When cubic CuInCr4Se8 in F-43m is calculated with DFT-r2SCAN, the average linear coefficient of thermal expansion (CTE) at 100 K is 5.9 ppm/°C, the average linear coefficient of thermal expansion (CTE) at 200 K is 9.0 ppm/°C, the average linear coefficient of thermal expansion (CTE) at room temperature is 9.8 ppm/°C, the average linear coefficient of thermal expansion (CTE) at 400 K is 10.1 ppm/°C, the average linear coefficient of thermal expansion (CTE) at 500 K is 10.3 ppm/°C and the average linear coefficient of thermal expansion (CTE) at 700 K is 10.4 ppm/°C. When positive charge carriers (holes) in orthorhombic CuMgVO4 in Cmcm is calculated with r2SCAN+SOC (remark: The undoped crystal's own electrons and holes change the coefficient by 10 μV/K or more up to 10¹⁸ per cm³ at 900 K, and the second set's often at heavier doping and lower temperature too. Those values hang on the gap, and on giving electrons and holes the same relaxation time. r2SCAN usually makes a gap too narrow. HSE06 gives these bands a gap of 2.62 eV), the thermoelectric power at 600 K and a carrier density of 1e+18 cm⁻³ is 836 uV/K, the thermoelectric power at 600 K and a carrier density of 1e+19 cm⁻³ is 638 uV/K, the thermoelectric power at 600 K and a carrier density of 1e+20 cm⁻³ is 440 uV/K and the thermoelectric power at 600 K and a carrier density of 1e+21 cm⁻³ is 241 uV/K. When holes in CdZn4Te5 in P3m1 is calculated with r2SCAN+SOC, the largest ratio of power factor to scattering time at room temperature with a thermopower of at least 100 μV/K in magnitude is 1.3 ×10¹⁰ W/(m K² s), the largest ratio of power factor to scattering time at 600 K with a thermopower of at least 100 μV/K in magnitude is 4.4 ×10¹⁰ W/(m K² s) and the largest ratio of power factor to scattering time at 900 K with a thermopower of at least 100 μV/K in magnitude is 13 ×10¹⁰ W/(m K² s). We ran DFT-r2SCAN on hexagonal Ta5N6 in P63/mcm (600 K) (remark: metallic, and in good metals electrons carry most of the heat; by r2SCAN, their part is 5.3 W/(m K) at 300 K; the lattice part leaves out scattering by electrons, so may be too high) and found that its phonon thermal conductivity is 4.7 W/(m·K), its lattice contribution to thermal conductivity in the isotopically pure limit is 4.7 W/(m·K), its polycrystalline lattice thermal conductivity (100 nm grain size) is 3.7 W/(m·K), its lattice contribution to the thermal diffusivity is 1.4 mm²/s, its isochoric heat capacity per unit volume is 3.44 MJ/(m³ K) and its anharmonic linewidth/frequency (heat-capacity-weighted, %) is 2.4.